Computed values

A niobium-on-titanium substitution (NbTi) in tetragonal dizinc titanate was studied in r²SCAN with HSE06 band edges (remark: further charges may be stable), where its charge-state transition level (+/0) referenced to the VBM equals 3.63 eV and its charge-state transition level (+/0) under the CBM equals 0.53 eV.
The bismuth vacancy (VBi) in tetradymite (Bi2Te2S) (space group R-3m) was studied in HSE06, where its charge-state transition level (3+/+) referenced to the VBM equals 0.10 eV, its charge-state transition level (3+/+) under the CBM equals 0.68 eV, its charge-state transition level (+/3-) referenced to the VBM equals 0.46 eV and its charge-state transition level (+/3-) under the CBM equals 0.32 eV.
Ru on Ti's site in rutile TiO2 (space group P42/mnm) was studied in r²SCAN with HSE06 band edges, where its charge-state transition level (+/0) referenced to the VBM equals 1.72 eV, its charge-state transition level (+/0) under the CBM equals 1.67 eV, its charge-state transition level (0/-) referenced to the VBM equals 2.18 eV, its charge-state transition level (0/-) under the CBM equals 1.20 eV, its charge-state transition level (-/2-) referenced to the VBM equals 2.49 eV and its charge-state transition level (-/2-) under the CBM equals 0.89 eV.
A strontium interstitial (Sr(i)) in Ca2SrTe3 (space group Immm) was studied in r²SCAN+rVV10 with HSE06 band edges (remark: further charges may be stable), where its charge-state transition level (2+/+) referenced to the VBM equals 2.18 eV, its charge-state transition level (2+/+) under the CBM equals 0.15 eV, its charge-state transition level (+/0) referenced to the VBM equals 2.29 eV and its charge-state transition level (+/0) under the CBM equals 0.04 eV.
A platinum interstitial (Pt(i)) in SnPt2S6 (space group C2/m) was studied in HSE06 (remark: further charges may be stable), where its charge-state transition level (2+/+) referenced to the VBM equals 1.13 eV and its charge-state transition level (2+/+) under the CBM equals 0.79 eV.
Ti on Zn's site in wurtzite ZnO (space group P63mc) was studied in r²SCAN with HSE06 band edges (remark: further charges may be stable), where its charge-state transition level (+/0) referenced to the VBM equals 2.49 eV.
Within HSE06, an oxygen interstitial (O(i)) in AgSnO5P (space group C2/c) (remark: further charges may be stable) is found to have a charge-state transition level (0/-) referenced to the VBM of 0.69 eV and a charge-state transition level (0/-) under the CBM of 2.51 eV.
Within HSE06, a sulfur-on-phosphorus substitution (SP) in skutterudite iridium triphosphide is found to have a charge-state transition level (0/-) referenced to the VBM of 0.16 eV and a charge-state transition level (0/-) under the CBM of 0.56 eV.
Within r²SCAN with HSE06 band edges, an iron-on-tin substitution (FeSn) in SnTiBa2O6 (space group Fm-3m) (remark: further charges may be stable) is found to have a charge-state transition level (+/0) referenced to the VBM of 1.56 eV, a charge-state transition level (+/0) under the CBM of 2.92 eV, a charge-state transition level (0/-) referenced to the VBM of 1.58 eV and a charge-state transition level (0/-) under the CBM of 2.90 eV.
The tellurium vacancy (VTe) in RuAsTe (space group P21/c) was studied in DD-RSH-CAM (remark: further charges may be stable), where its charge-state transition level (2+/+) referenced to the VBM equals 0.44 eV, its charge-state transition level (2+/+) under the CBM equals 1.12 eV, its charge-state transition level (+/0) referenced to the VBM equals 0.70 eV, its charge-state transition level (+/0) under the CBM equals 0.86 eV, its charge-state transition level (0/-) referenced to the VBM equals 0.98 eV and its charge-state transition level (0/-) under the CBM equals 0.58 eV.
Nb on Hf's site in Ca3HfZr2N6 (space group C2/m) was studied in r²SCAN with HSE06 band edges (remark: further charges may be stable), where its charge-state transition level (+/0) referenced to the VBM equals 1.41 eV and its charge-state transition level (+/0) under the CBM equals 0.00 eV.
Within r²SCAN with HSE06 band edges, a boron interstitial (B(i)) in beta-tin(II) tetraborate (remark: further charges may be stable) is found to have a charge-state transition level (3+/2+) referenced to the VBM of 3.00 eV, a charge-state transition level (3+/2+) under the CBM of 1.79 eV, a charge-state transition level (2+/+) referenced to the VBM of 3.44 eV and a charge-state transition level (2+/+) under the CBM of 1.35 eV.
An iron-on-silicon substitution (FeSi) in BaSiN2 (space group Cmce) was studied in r²SCAN with HSE06 band edges, where its charge-state transition level (2+/+) referenced to the VBM equals 0.53 eV.
Within r²SCAN with HSE06 band edges, the oxygen vacancy (VO) in tungstia (space group P-421m) (at (0.24, 0.74, 0.51) on a 4e lattice site) (remark: further charges may be stable; The perfect crystal gains by a distortion that a defect or a carrier set off in another calculation, so it is probably unstable at 0 K, and these numbers are for the undistorted form) is found to have a charge-state transition level (2+/+) referenced to the VBM of 2.44 eV and a charge-state transition level (+/0) referenced to the VBM of 2.47 eV.
A nitrogen–fluorine defect pair (NO–FO) in quartz (silicon(IV) oxide) (space group P3221) was studied in HSE06 (remark: F_O–N_O(0) is lower with its parts further apart), where its charge-state transition level (0/2-) referenced to the VBM equals 6.30 eV and its charge-state transition level (0/2-) under the CBM equals 1.51 eV.
Within PBE0, a strontium–nitrogen defect pair (SrLa–NO) in rhombohedral lanthanum aluminium oxide (remark: the host may rearrange around N_O–Sr_La(+1)) is found to have a charge-state transition level (2+/+) referenced to the VBM of 1.78 eV and a charge-state transition level (+/-) referenced to the VBM of 1.92 eV.